{"compound": "SnSb2Te4", "space_group": "R-3m, no. 166", "system": "two-dimensional crystal, 2-layer", "method": "HSEsol", "E_vac − E_CBM [eV]": 4.43}
{"compound": "Zr2TiN3", "space_group": "P2/m, no. 10", "method": "DFT-PBEsol", "DOS within ~0.4 eV of E_F [states/eV per atom]": 0.384}